DFT results

r²SCAN predicts that rock-salt YAs has a density of 5.51 g/cm³, a cohesive energy of 5.31 eV/atom and a states at Fermi level of 0.076 per eV per atom. When it is measured, the density is 5.59 g/cm³ (298 K) and the cohesive energy is 1043 kJ/mol (heats of formation).
r²SCAN predicts that CsPO$_{2}$F$_{2}$ [Pnma] has a density of 3.39 g/cm³, an energy above competing phases of -3 meV/atom and a cohesive energy of 4.63 eV/atom.
r²SCAN gives Hg$_{4}$Ag [Im$\bar{3}$m] a density of 11.05 g/cm³, a cohesive energy of 0.88 eV/atom and a states at Fermi level of 0.29 per eV per atom.
r²SCAN gives FeSbTe [P21/c] (no spin) a density of 8.24 g/cm³ and a cohesive energy of 3.14 eV/atom. When FeSbTe (arsenopyrite type, P21/c) is measured, the density is 7.97 g/cm³ (298 K, X-ray density).
r²SCAN predicts that Mn2AlCr3S8 [R-3m] has a density of 3.52 g/cm³, an energy above competing phases of -2 meV/atom and a cohesive energy of 4.29 eV/atom.
r²SCAN predicts that zircon-type CrErO$_{4}$ has a density of 6.12 g/cm³ and an energy above competing phases of -18 meV/atom.
r²SCAN predicts that Zn$_{2}$Zr$_{4}$O [C2/m] has a density of 6.92 g/cm³, an energy above competing phases of 26 meV/atom, a cohesive energy of 5.09 eV/atom and a states at Fermi level of 0.87 per eV per atom.
rev-vdW-DF2 predicts that ordered GeSe$_{0.5}$S$_{0.5}$ [Pmc2$_{1}$] has a density of 4.78 g/cm³ and an energy above competing phases of 9 meV/atom.
r²SCAN predicts that Ni$_{2}$La$_{3}$Ge$_{2}$ [Immm] has a density of 6.80 g/cm³, an energy above competing phases of 38 meV/atom, a cohesive energy of 4.81 eV/atom and a states at Fermi level of 0.82 per eV per atom.
r²SCAN predicts that SnBi$_{12}$O$_{20}$ [I23] has a density of 9.06 g/cm³, an energy above competing phases of 16 meV/atom and a cohesive energy of 3.98 eV/atom.
r²SCAN+U predicts that MnF$_{4}$ [I4$_{1}$/a] has a density of 3.61 g/cm³ and an energy above competing phases of -104 meV/atom.
r²SCAN predicts that double perovskite NbLuBa$_{2}$O$_{6}$ has a density of 7.19 g/cm³, an energy above competing phases of -85 meV/atom and a cohesive energy of 6.60 eV/atom.
r²SCAN predicts that ilmenite-type MgGeO$_{3}$ has a density of 4.96 g/cm³, an energy above competing phases of 9 meV/atom and a cohesive energy of 5.16 eV/atom. As measured, MgGeO3 (R-3) has a density of 4.97 g/cm³ (ilmenite).
r²SCAN gives CdTi$_{2}$C MAX phase a density of 6.13 g/cm³, an energy above competing phases of 14 meV/atom, a cohesive energy of 5.14 eV/atom and a states at Fermi level of 0.46 per eV per atom.
r²SCAN+rVV10 predicts that Bi$_{3}$LaS$_{6}$ [P2$_{1}$/m] has a density of 6.45 g/cm³, an energy above competing phases of 17 meV/atom and a cohesive energy of 4.00 eV/atom.
r²SCAN+rVV10 gives Au$_{3}$Rb$_{3}$Sb$_{2}$ [R$\bar{3}$m] a density of 7.02 g/cm³, an energy above competing phases of -35 meV/atom and a cohesive energy of 2.95 eV/atom.
r²SCAN+rVV10 gives AgKSe$_{2}$ [Pmmm] a density of 4.45 g/cm³, an energy above competing phases of 83 meV/atom, a cohesive energy of 2.94 eV/atom and a states at Fermi level of 0.24 per eV per atom.
r²SCAN+U predicts that WNiO$_{4}$ [P2/c] has a density of 7.91 g/cm³ and an energy above competing phases of -62 meV/atom.
r²SCAN predicts that Ti3GeO8 [Cmmm] has a density of 4.70 g/cm³, an energy above competing phases of 32 meV/atom and a cohesive energy of 6.31 eV/atom.
r²SCAN+U+rVV10 predicts that CrO(PO4) [P4/n] has a density of 3.55 g/cm³ and an energy above competing phases of 37 meV/atom.
r²SCAN predicts that Ga$_{3}$Sr$_{6}$O [Cmc2$_{1}$] has a density of 3.57 g/cm³, an energy above competing phases of 112 meV/atom, a cohesive energy of 3.01 eV/atom and a states at Fermi level of 0.34 per eV per atom.
r²SCAN gives Fe5CoAl6 [P2/m] a density of 5.61 g/cm³, an energy above competing phases of 48 meV/atom, a cohesive energy of 4.38 eV/atom and a states at Fermi level of 0.48 per eV per atom.
r²SCAN gives Ti$_{2}$B$_{3}$ [Cmcm] a density of 4.56 g/cm³, an energy above competing phases of 1 meV/atom, a cohesive energy of 6.62 eV/atom and a states at Fermi level of 0.27 per eV per atom.
r²SCAN gives MnLaSrSbO$_{6}$ [P2$_{1}$] a density of 6.28 g/cm³, an energy above competing phases of 30 meV/atom and a cohesive energy of 5.50 eV/atom.